crystal  symmetry  system  measured  method  calculated Eg [eV]
SrPbCu2O2Te2  P3m1  -  -  hybrid DFT (HSE06)  0.00
Bi8PdRh3  C2/m, No. 12  -  -  DFT (r2SCAN)  0.00
Nb3C2P  P6_3/mmc, No. 194  -  -  DFT (r2SCAN)  0.00
Li4SrSb2  R-3m, No. 166  -  -  DFT (r2SCAN)  1.05
MgTiN2  R-3m  -  -  DFT-LDA  0.27
Rb2Na2MgZn3As4  Fmm2  at 1.5 GPa  -  DSH  1.28
GaSe  Fm-3m  -  GaSe (layered): band gap = 2.05 eV  hybrid DFT (HSE06)  0.00
Pb4CoCuAg2N2  I4/mmm  -  -  DFT-LDA  0.00